First-principles data

Q: What does rev-vdW-DF2 give for solid C8H24N4O4Si (SMILES CN(C)O[Si](ON(C)C)(ON(C)C)ON(C)C) (molecular solid, P21/c, 4 f.u. per primitive cell)?
A: The ⟨Si–O⟩ is 1.663 Å, the shortest intermolecular d(N···H) is 2.47 Å, the closest intermolecular N···N contact is 3.15 Å and the closest intermolecular C···C contact is 3.38 Å.

Q: What does r2SCAN+rVV10//rev-vdW-DF2 give for the elementary step PtF<sub>3</sub>* → PtF<sub>2</sub>* + F* on the Si-terminated (011) surface of PtSi (axes b < a < c) (remark: this method puts whole depositions too far uphill)?
A: The reaction energy E<sub>rxn</sub>, non-interacting separate adsorbates is -1.17 eV.

Task: estimate the RPBE//rev-vdW-DF2 result for the reaction Al(CH3)* → Al* + CH3* on Al-terminated Al3Ti(110).
Answer: energy barrier for the surface reaction from the adsorbed initial state 1.22 eV

Task: estimate the transition-state theory on RPBE result for a single Cu adatom on Co(0001) with Ir in a quarter of its top layer (remark: not checked against measurements; the added element's arrangement is assumed).
Answer: k<sub>hop</sub> per path along the easiest direction (T = 25 °C) 6.7e+10 s⁻¹

Q: What does optB88-vdW//rev-vdW-DF2 give for an adlayer of NbCp on Si-terminated NbSi2(10-12) (in-plane cell area 2.05 nm²) (remark: not checked against measurements; the surface itself rearranges; lies above a mixture of thinner and denser layers in rev-vdW-DF2)?
A: The mean energy of formation per adsorbate from Nb(s), CH<sub>4</sub>(g) and H<sub>2</sub>(g) at 4.4 per nm² is 4.63 eV.

Q: What does RPBE on r2SCAN+rVV10 geometries give for isolated Ir atom on free-standing monolayer 1H-MoS<sub>2</sub> stretched biaxially by 4%, with two closest-spaced S vacancies on opposite faces (remark: the same calculation in r2SCAN+rVV10 missed its lab check)?
A: The adsorption energy at the most stable site, relative to the isolated atom (positive = bound) is 5.60 eV, the saddle-point energy for passing through, measured from the free-atom limit is -5.08 eV, the ΔE at the most stable site, relative to an adatom on the defect-free sheet is -2.90 eV and the transition-state energy of through-layer migration, adatom on the pristine layer as reference is -2.37 eV.

Q: What does HSE06 hybrid DFT give for the point defect F<sub>O</sub> in baddeleyite (zirconium(IV) oxide) (charge-state-specific ground-state geometry) (remark: not checked against measurements)?
A: The relaxation volume (charge state +1, electron reservoir at the VBM) is 0.5 Å^3, the relaxation volume for q = +1, E<sub>F</sub> at the CBM is 0.0 Å^3, the formation energy shift per percent of tensile biaxial (001) strain, q = +1, at E<sub>F</sub> = E<sub>V</sub> is 24 meV/% and the strain derivative of the defect formation energy under uniaxial tension along [100], charge state +1, Fermi level at the VBM is 25 meV/%.

Task: estimate the r2SCAN ΔSCF on r2SCAN+rVV10 geometries result for a surface Al atom (bonded to 6 Ni and 4 Al, and to Cl of the adsorbate; 0.1 Å above the adsorbate-free surface's top heavy atom; one of 3 alike) beside reacted GeCl4 (split into Cl3Ge (on Al and Ni) and Cl (on Al and Ni)) on NiAl(110) (clean surface) (adsorbate coverage of 1.08 per nm²) (remark: its lab check passed, but had no case like this; other products may be lower).
Answer: XPS chemical shift of Al 2p3/2 from the substrate component 0.40 eV, Al 2p3/2 XPS shift due to initial-state effects, measured from the substrate's own peak 0.62 eV and final-state relaxation term in BE(Al 2p3/2) − BE(substrate Al 2p3/2) -0.22 eV

Task: estimate the HSE06 on r2SCAN geometries result for an O atom (bonded to 3 Ga at 1.82 to 1.97 Å) (the higher in coupling of 2 such) in a-In-Ga-O (cation ratio In:Ga = 1:5) (sample 2, generated by quenching, no defect introduced) (remark: such values missed their lab check; a learned potential made the glass).
Answer: electric quadrupole coupling constant C_Q of the O-17 nucleus 5.95 MHz

Task: estimate the ωB97M-V//ωB97X-D3(BJ) result for gaseous W(OMe)4⁻ (doublet, anion of: tetramethoxotungsten).
Answer: electronic spin-state splitting E<sub>quartet</sub> − E<sub>doublet</sub> 0.44 eV

Q: What does RPBE ΔSCF on r2SCAN+rVV10 geometries give for a surface Al atom (bonded to 6 Ru and 4 Al, and to Mg of the adsorbate; 0.1 Å below the adsorbate-free surface's top heavy atom) beside reacted MgCp2 (split into C5H5Mg (on Al and Ru) and C5H5 (on Ru)) on RuAl(110) (clean surface) (adsorbate coverage of 1.00 per nm²) (remark: its lab check passed, but had no case like this; its calibration, in a metal, may not carry over; other products may be lower)?
A: The Al 2p3/2 binding energy (referenced to the Fermi level, calibrated to one measured line) is 71.77 eV.

Task: estimate the LC-ωPBE-D3(BJ)/SMD//B3LYP-D4 result for the aqueous cleavage of the Ga-P bond of Ga(OH)2(H2O)-PH2 (a cluster model of GaP) by HF (3 further explicit waters, etchant at 1 mol/L, a path on which the metal first binds the new group) (remark: this method missed its lab check; includes the metal's uptake of water; the metal may hold too few waters).
Answer: relative Gibbs energy of the pre-reactive complex (25 °C, separated reactants as zero) -15.0 kJ/mol, Gibbs energy of the first transition state relative to the separated reactants (Ga-F forms, Ga-O breaks and 3 H transfers, 25 °C) 25.6 kJ/mol, Gibbs free energy at 25 °C of intermediate Int1 (after the metal binds a new ligand other than water, before bond cleavage) referenced to the infinitely separated reactants -32.1 kJ/mol, TS2 free energy referenced to the free reactants (H-transfer step, T = 25 °C) 30.8 kJ/mol, G<sub>rel</sub> of intermediate 2 after coordination of a new non-water ligand to the metal and before bond cleavage (25 °C, reference: separated reactants) -15.4 kJ/mol and Gibbs free energy change from the separated reactants to the product complex at 25 °C -31.3 kJ/mol

Q: What does PBEsol on HSE06 geometries give for the point defect Va<sub>O</sub> in cubic yttrium sesquioxide (charge -1, spin 1/2, about C1 symmetry, nucleus: Y with 5 O at 2.28 to 2.30 Å, 4.0 Å from the atom with the most spin) (remark: hardly checked against measurements for such a metal; the orbital term is left out, and may be large; the isotropic part lacks core polarization)?
A: The A<sub>iso</sub>(⁸⁹Y) is -41.8 MHz and the axial component b of the ⁸⁹Y hyperfine tensor (where A∥ = a + 2b) is -2.47 MHz.

Q: What does r2SCAN-D4//PBE0-D3(BJ) give for the gas-phase reaction Ti(OMe)4 + NH3 → Ti(NH2)(OMe)3 + MeOH (remark: not checked against measurements; the saddle lies below the separated products; the barrier from the reactants' complex may be much higher)?
A: The apparent enthalpy barrier of the single step at 298 K, relative to infinitely separated reactants is 41.7 kJ/mol.

Task: estimate the r2SCAN meta-GGA result for a-In-Ga-O (cation ratio In:Ga = 1:1) (undefected) (remark: such values missed their lab check, which had only other elements; a learned potential made the glass).
Answer: site- and sample-averaged magnitude of the quadrupolar coupling C_Q for ¹¹⁵In (4 quenched samples) 216 MHz, site-averaged absolute QCC (C_Q) of In-115, minimum among 4 quenched structures 212 MHz, maximum over 4 quenched structures of the average absolute quadrupolar coupling C_Q for ¹¹⁵In 219 MHz and scatter (1σ) of the mean size of the quadrupole coupling C_Q of ¹¹⁵In (over 4 quenched samples) 3 MHz

Task: estimate the TASK on r2SCAN geometries result for Si<sub>3</sub>Ge (P-4m2) with a substitutional As concentration of 2.5×10²⁰/cm³ (0.694% of Si lattice sites) (ordered alloy, periodic array of neutral dopants, site beside 2 Si and 2 Ge, at the undoped r2SCAN lattice, site symmetry mm2, no spin-orbit coupling) (remark: not checked against measurements; another form is close in energy, and other methods may prefer it).
Answer: energy of the conduction valley at 0.33 of the way from Γ to Z relative to the band edge (undoped host) 0.254 eV and change on doping in the energy of the conduction valley at 0.33 of the way from Γ to Z relative to the band edge -0.009 eV